TaMoS4 in #8, +1.5% biaxial strain in the (100) plane | DFT (LDA) | D(E) averaged from about 0.2 eV below to about 0.2 eV above E_F 0.443 states/eV per atom | strain energy 6.470 meV atom⁻¹ | average in-plane stress (tensile positive) 4.010 GPa
NbMoAl6 in #123, at 16 GPa | r2SCAN+SOC | D(E) averaged from about 0.2 eV below to about 0.2 eV above E_F 0.364 states/eV per atom
Ni4GeSi3 in #146, +2.4% uniaxial strain along [1-100] | SCAN | D(E) averaged from about 0.2 eV below to about 0.2 eV above E_F 0.316 states/eV per atom
CuO in #131, +2.4% uniaxial strain along [001], other dimensions held | DFT-PBEsol | D(E) averaged from about 0.2 eV below to about 0.2 eV above E_F 0.566 states/eV per atom | ⟨v_F⟩ 2.935 10⁵ m/s
rock-salt TiN in Fm-3m | DFT-PBEsol | D(E) averaged from about 0.2 eV below to about 0.2 eV above E_F 0.403 states/eV per atom | ⟨v_F⟩ 7.316 10⁵ m/s | isotropic shear modulus μ (Hill approximation) 205.1 GPa | Hill Young's modulus E_H 501.8 GPa | c11 651.2 GPa | c12 127.5 GPa; vs measured: shear modulus = 192 GPa (cubic), Young's modulus = 343 GPa, C11 = 625 GPa (cubic), C12 = 165 GPa (cubic)
CoNiSi4 in #166, -0.75% uniaxial strain along [0001] | DFT-PBE | D(E) averaged from about 0.2 eV below to about 0.2 eV above E_F 0.178 states/eV per atom
GeInSbSe4 in #119, on the lattice of GeBiSbSe4 | PW91 (remark: doubtful) | D(E) averaged from about 0.2 eV below to about 0.2 eV above E_F 0.223 states/eV per atom
TaTiSi2 in #65, +1.6% biaxial strain in the (010) plane | DFT-PBEsol | D(E) averaged from about 0.2 eV below to about 0.2 eV above E_F 0.524 states/eV per atom
CdCuO2 in #123 | DFT (LDA) | D(E) averaged from about 0.2 eV below to about 0.2 eV above E_F 0.205 states/eV per atom | ⟨v_F⟩ 5.882 10⁵ m/s
TiGeS2Se2, freestanding sheet, on the lattice of SnGeS2Se2 | revPBE (remark: doubtful) | D(E) averaged from about 0.2 eV below to about 0.2 eV above E_F 0.297 states/eV per atom
1T-TiSe2 in #164, at 1.5 GPa | PBE+D3(BJ) | D(E) averaged from about 0.2 eV below to about 0.2 eV above E_F 0.315 states/eV per atom | ⟨v_F⟩ 4.418 10⁵ m/s
TiCoCuAl in #99, +1.6% biaxial strain in the (001) plane | DFT-PBEsol | D(E) averaged from about 0.2 eV below to about 0.2 eV above E_F 0.759 states/eV per atom | ⟨v_F⟩ 2.868 10⁵ m/s | strain energy 3.553 meV atom⁻¹ | average in-plane stress (tensile positive) 2.712 GPa
WTa2Ge2Si4 in C2 | DFT-PBEsol | D(E) averaged from about 0.2 eV below to about 0.2 eV above E_F 0.310 states/eV per atom
GeSc2Te4 in #160 | rVV10 | D(E) averaged from about 0.2 eV below to about 0.2 eV above E_F 0.210 states/eV per atom
SnOS in #129 | DFT (LDA) | D(E) averaged from about 0.2 eV below to about 0.2 eV above E_F 0.469 states/eV per atom
GaPNSb in #156 | LAK | D(E) averaged from about 0.2 eV below to about 0.2 eV above E_F 0.228 states/eV per atom | ⟨v_F⟩ 13.09 10⁵ m/s
TaSbSe5 in I4mm | DFT-PBE | D(E) averaged from about 0.2 eV below to about 0.2 eV above E_F 0.450 states/eV per atom
RuNiAl2 in #123 | WC | D(E) averaged from about 0.2 eV below to about 0.2 eV above E_F 0.240 states/eV per atom | ⟨v_F⟩ 6.076 10⁵ m/s
WMo in #65 | DFT-r2SCAN | D(E) averaged from about 0.2 eV below to about 0.2 eV above E_F 0.477 states/eV per atom | ⟨v_F⟩ 8.068 10⁵ m/s
MnTe in #194, -1.2% biaxial strain in the (0001) plane | DFT-PBE | D(E) averaged from about 0.2 eV below to about 0.2 eV above E_F 1.160 states/eV per atom | ⟨v_F⟩ 2.372 10⁵ m/s | spin polarisation of the electronic states near the Fermi level -42.59 % | largest local magnetic moment (spin contribution) 1.924 μ_B; vs measured: unstrained MnTe (NiAs type, P63/mmc): ordered moment = 5 μB (for Mn)
Sc4HgPb in #187 | DFT (LDA) | D(E) averaged from about 0.2 eV below to about 0.2 eV above E_F 1.423 states/eV per atom
RuFe in #8, -1% biaxial strain in the (001) plane | DFT-PBEsol (remark: doubtful) | D(E) averaged from about 0.2 eV below to about 0.2 eV above E_F 1.405 states/eV per atom | strain energy 4.302 meV atom⁻¹ | average in-plane stress (tensile positive) -5.911 GPa
BaAl4 in #139, +1.5% uniaxial strain along [001], other dimensions held | LAK | D(E) averaged from about 0.2 eV below to about 0.2 eV above E_F 0.228 states/eV per atom
IrRhAl2 in #123, -1% biaxial strain in the (001) plane | DFT-r2SCAN | D(E) averaged from about 0.2 eV below to about 0.2 eV above E_F 0.298 states/eV per atom | ⟨v_F⟩ 4.336 10⁵ m/s | strain energy 3.188 meV atom⁻¹ | average in-plane stress (tensile positive) -3.612 GPa